Simulation summary

compound, system, functional, remark, core-level Ga 2p3/2 binding-energy shift (relative to the substrate's own line) [eV], initial-state part of the Ga 2p3/2 shift (relative to the substrate's own line) [eV], final-state (screening) part of the Ga 2p3/2 shift (relative to the substrate's own line) [eV]
pristine GaN (10-10) facet, "surface Ga atom (bonded to 3 N, and to N of the adsorbate; level with the adsorbate-free surface's top heavy atom) beside intact adsorbed NH3, coverage 1.01 per nm²", r²SCAN ΔSCF on r²SCAN+rVV10 geometries, "its lab check passed, but had no case like this", 0.36, 0.14, 0.22